First-principles data

MACE-MPA-0 (machine-learned potential) predicts that Mg2RhSi [P63/mmc] has a bulk modulus of 98 GPa.

DFT-r2SCAN predicts that scandium incorporated on the calcium sublattice (Sc_Ca) in rocksalt CaO (with 12.5% scandium) (remark: doubtful) has a net spin moment of the cell of 0.195 μB and a largest spin moment on one atom of 0.060 μB.

DFT-PBEsol predicts that iron incorporated on the silicon sublattice (Fe_Si) in alpha-quartz SiO2 [#154] (sublattice concentration 1/9) has a net spin moment of the cell of 4 μB and a largest spin moment on one atom of 2.878 μB.

DFT-r2SCAN predicts that SrLa3LiMg [#139] has a density of 4.102 g/cm³, a mean distance to the nearest neighbour of 3.495 Å, a lattice constant a of 5.615 Å, a lattice constant c of 27.51 Å, a mean distance from Mg to its 13 nearest neighbours of 3.616 Å and a mean distance from Li to its 13 nearest neighbours of 3.616 Å.

DFT-PBEsol predicts that Ca6SnSiO2 [#51] has a calculated band gap of 0.0 eV.

GAM gives a (101)-oriented V2Pt surface [#139] (12.9-Å-thick slab) a work function of 4.3 eV.

SCAN+rVV10 predicts that a (110)-oriented ordered In0.5Ga0.5Sb surface [#26] (15.4-Å-thick slab) has an electron affinity of 4.1 eV.

DFT-r2SCAN gives a neutral antimony vacancy defect (Vac_Sb) (site 4 of 5) in In3GaAlSb5 [#44] (relative to the pure elements, supercell of 30 atoms) a formation energy of 2.7 eV.

DFT-r2SCAN predicts that the (11-20) surface of Cd4ZnSeTe4 [R3m] (8.9 Å film) has a surface energy of 0.3 J/m2.

DFT-PBEsol predicts that LaBiO4 [#88] has a mean electron effective mass of 0.41 m_e.

Experiment gives undoped MgTe (phase not stated) a band gap of 3.5 eV (approximate value). DFT-HSE06 gives indium incorporated on the magnesium sublattice (In_Mg) (site 1 of 3) in MgTe [#160] (sublattice concentration 1/21) a calculated widest gap near the Fermi level of 1.873 eV, a calculated gap between filled and empty levels of 0.406 eV, a net spin moment of the cell of 1 μB and a largest spin moment on one atom of 0.258 μB.

DFT-PBEsol gives neutral lithium in an interstitial position (Li_i) in La2ZrO5 [#63] (relative to the pure elements, supercell of 32 atoms) a formation energy of 0.2 eV.